An O atom (in CH3O2S; bonded to S, and to 2 Co of the surface) of reacted MeSO3H (split into CH3O2S (on Co) and OH (on Co)) on bare Co(0001) slab (coverage 1.19 per nm²) was studied in r2SCAN on r2SCAN+rVV10 geometries (remark: other products may be lower), where its atoms-in-molecules (AIM) charge on O in the ground state equals -1.25 e, its final-state Bader charge of O, including the core-hole charge equals -0.79 e and its change in adsorbate Bader electron population from the ground state to the core-hole state (overestimates electron transfer) equals 0.60. The reaction Cl* + H* → HCl(g) (recombinative desorption) at neighbouring atoms of two dimers in one row (Si-Cl and Si-H) on otherwise H-covered Si(001)-2×1, with one As atom in the nearest like top site that isn't bonded to the site (no H on As, 2.36 nm² cell) was studied in transition-state theory on r2SCAN+rVV10 (remark: this method missed its lab check on barriers; the products lie above the transition state), where its log10 k (k in s⁻¹) at 400 °C equals -8.1, its log10 k (k in s⁻¹) at 600 °C equals -3.0, its log10 k (k in s⁻¹) at 800 °C equals 0.1 and its log10 k (k in s⁻¹) at 1000 °C equals 2.3. splitting of chemisorbed SiF2I2 into adsorbed SiF2I and an iodine adatom on Si-terminated NiSi2(111) was studied in harmonic transition-state theory on optB88-vdW//rev-vdW-DF2 (remark: the same calculation in rev-vdW-DF2 missed its lab check on barriers), where its log10 k_fwd (s⁻¹) at 200 °C equals 9.8, its log10 k_fwd (s⁻¹) at 300 °C equals 10.3, its log10 k_fwd (s⁻¹) at 400 °C equals 10.6, its log10 kb (s⁻¹ per site, unit coverages) at 300 °C equals 0.6 and its log10 of the reactive sticking coefficient at 300 °C equals -1.8. Within HSE06, interstitial Ti in diamond cubic Si (Fd-3m) (charge +1, spin 3/2, about Td symmetry, nucleus: Si with 4 Si at 2.35 to 2.42 Å and 1 Ti at 2.77 Å, 2.77 Å from the atom with the most spin, mean of 6 alike) is found to have an integrated spin magnetization in the atom's Voronoi volume of 0.110 electrons, a p-projected spin magnetization within the atom's PAW sphere of 0.029 electrons and a Nd↑ − Nd↓ in the atom's PAW sphere of 0.002 electrons. Within r2SCAN+rVV10//rev-vdW-DF2, SiCl3 transfer from adsorbed cyclo[CH(SiCl3)CHCHCHCH] to the Si-terminated IrSi(011) surface (indexed with b < a < c) to leave adsorbed Cp (remark: the same calculation in rev-vdW-DF2 missed its lab check) is found to have a reaction barrier measured from the adsorbed reactant of 2.00 eV and an ETS relative to the gas-phase reactant of -0.22 eV. gaseous CrOF2 (name: difluorooxochromium) was studied in PBE0-D3(BJ)//ωB97X-D3(BJ) (remark: not checked against measurements), where its ionization energy without geometry relaxation equals 11.73 eV, its IE_ad equals 11.29 eV, its vertical first electron affinity equals 1.86 eV and its EA_ad equals 2.35 eV. The reaction P-O + HF → P-F + H-O of one molecule with one P-O bond in BPSG with an atomic ratio B:P:Si = 3:2:14 (modeled as Si28B6P4O75) (at one 1.56 Å bond picked for a low transition state, with the attacked P bonded to 4 O, and the leaving O to 1 P and 1 Si at an angle of 147° to the bond) was studied in r2SCAN on r2SCAN+rVV10 geometries (remark: the same calculation in r2SCAN+rVV10 missed its lab check on reaction energies; the glass is a bond-switching model), where its energy of the product minus that of the free molecule plus the empty glass equals -0.42 eV. The reaction La-O + HF → La-F + H-O of one molecule with one La-O bond in a-La2O3 (lowest found in a search over such bonds) was studied in r2SCAN+rVV10 (remark: this method missed its lab check on reaction energies; a learned potential made the glass; the search is unsure in glasses with a metal; the attacked bond doesn't fully break), where its energy of the product minus that of the free molecule plus the empty glass equals -3.21 eV. Within ωB97M-V//ωB97X-D3(BJ), the gas-phase dissociative ionization e⁻ + GeO → Ge⁺ + O + 2 e⁻ (remark: not checked against measurements) is found to have a 0 K thermochemical threshold energy of 14.28 eV. Within scalar-relativistic CCSD(T), an isolated pair of neutral Be and N atoms (lowest electronic state found, relative to the separate atoms) (remark: not checked against measurements) is found to have a two-body interaction energy at 0.05 Å separation of 5948.0 eV, a two-body interaction energy at 0.07 Å separation of 3830.7 eV, a two-body interaction energy at 0.1 Å separation of 2329.9 eV, a two-body interaction energy at 0.125 Å separation of 1668.1 eV, a two-body interaction energy at 0.15 Å separation of 1244.4 eV and a two-body interaction energy at 0.2 Å separation of 743.3 eV. Within rev-vdW-DF2//r2SCAN+rVV10, the reaction N-H* + Mo(NMe2)4 → N-Mo(NMe2)3* + HNMe2 (Mo(NMe2)4 = tetrakis(dimethylamido)molybdenum) on AlN(0001) slab in which three of every four top aluminum atoms carry NH2 and the fourth carries NH3 (1.00 nm² cell) (remark: r2SCAN+rVV10 missed its lab check on barriers; a lower path may exist; crowded by its periodic images; its electronic state is in doubt; the polar slab has an unscreened field) is found to have an activation energy Ea referenced to the adsorbed state of 1.64 eV and an ETS − E(separated reactants) of 1.07 eV. Within HSE06 on r2SCAN geometries, a Zn atom (bonded to 4 O; 3.93 Å from the defect) at interstitial H (charge -1; as a hydroxyl; nearest metals Ga at 2.5 Å, Ga at 2.6 Å, Ga at 2.6 Å, Ga at 2.6 Å and In at 2.6 Å) in amorphous In-Ga-Zn-O (In:Ga:Zn = 1:2:1) (remark: such values missed their lab check; a learned potential made the glass; metals trap two of the electrons, and in HSE06 such forms are almost never as stable as charge +1) is found to have a C_Q(⁶⁷Zn) of -23.0 MHz.